Simulation summary

Within DFT-HSE06, Fe_In defect near the interface between amorphous HfO2 and the amorphous In3GaZn2O8 beneath it (interface 2, depth 0.7 Å into a-In3GaZn2O8, 6 oxygen neighbors) (remark: one site in one model; this method missed its lab check) is found to have an isotropic Fe-57 hyperfine coupling of the atom with the most spin (charge state +2) of -17.2 MHz.